DFT results

- ZrO2 [P42/nmc], Er on Zr's site: r²SCAN with HSE06 band edges (remark: a further charge may be stable; this method missed its lab check) single stable charge state of the dopant -1 e
- gamma-InSe, S-on-Se substitution, substitutional site 3a, coordination number 3 with In ligands, mean bond length at the site 2.65 Å: HSE06 single stable charge state of the dopant 0.00 e